Simulation summary

Lu4Ni13C4 [Cmmm], r2SCAN structure, axes c < a < b by LAK => product ρλ of resistivity and mean free path (constant mean free path, along a) 26.8 ×10⁻¹⁶ Ω m², product ρλ of resistivity and mean free path (constant mean free path, along b) 20.4 ×10⁻¹⁶ Ω m², product ρλ of resistivity and mean free path (constant mean free path, along c) 29.4 ×10⁻¹⁶ Ω m², product ρλ of resistivity and mean free path (constant mean free path, from the conductivity's mean over directions) 24.9 ×10⁻¹⁶ Ω m²
Pt2Al3 [P-3m1, #164], DFT-r2SCAN optimised crystal structure by LAK => product ρλ of resistivity and mean free path (constant mean free path, along a) 14.4 ×10⁻¹⁶ Ω m², product ρλ of resistivity and mean free path (constant mean free path, along c) 29.3 ×10⁻¹⁶ Ω m², product ρλ of resistivity and mean free path (constant mean free path, from the conductivity's mean over directions) 17.3 ×10⁻¹⁶ Ω m²
HfSb [P213, #198], DFT-r2SCAN optimised crystal structure by r²SCAN+SOC => product ρλ of resistivity and mean free path (constant mean free path) 19.2 ×10⁻¹⁶ Ω m²
YCo2Si2 [I4/mmm, #139] by HSE (remark: not checked against measurements) => product ρλ of resistivity and mean free path (constant mean free path, along a) 22.6 ×10⁻¹⁶ Ω m², product ρλ of resistivity and mean free path (constant mean free path, along c) 10.1 ×10⁻¹⁶ Ω m², product ρλ of resistivity and mean free path (constant mean free path, averaged over directions) 16.1 ×10⁻¹⁶ Ω m²